Simulation summary

r²SCAN+rVV10 predicts that Si₂CO₂ (P2₁, no. 4) has a calculated energy band gap of 2.32 eV.
r²SCAN+rVV10 predicts that AlCrO₄F (P4₁2₁2, no. 92) has a calculated energy band gap of 2.79 eV.
r2SCAN meta-GGA gives Au3BeAl5 (Imm2) a calculated energy band gap of 0.00 eV.
HSE06 hybrid DFT predicts that Ca₄NiO₅ (Pmc2₁, no. 26) has a calculated energy band gap of 4.44 eV.
HSE06 hybrid DFT predicts that InGaV₂O₆ (C2/m, no. 12) has a calculated energy band gap of 2.36 eV.
r²SCAN+rVV10 predicts that matlockite-type PrOCl (remark: 4f levels left out) has a calculated energy band gap of 4.98 eV.
HSE06 hybrid DFT gives ordered In₀.₁₂₅Ga₀.₈₇₅As (F-43m, no. 216) a calculated energy band gap of 1.00 eV.
HSE06 hybrid DFT predicts that Y₂O₂(CN₂) (Fmmm, no. 69) has a calculated energy band gap of 3.67 eV.
As measured, BiNbO4 (phase not stated) has a band gap of 2.6 eV. r2SCAN meta-GGA gives BiNbO₄ (C2/c, no. 15) a calculated energy band gap of 2.94 eV.
r2SCAN meta-GGA gives ZnBeWMoN₄ (P3m1, no. 156) a calculated energy band gap of 0.34 eV.
r2SCAN meta-GGA predicts that Sr₄Y₂(Se₂)(P₂Se₆)Se₄ (P2₁, no. 4) has a calculated energy band gap of 1.61 eV.
GGA-PBEsol gives Hf5Nb3 (Pmma) a calculated energy band gap of 0.00 eV.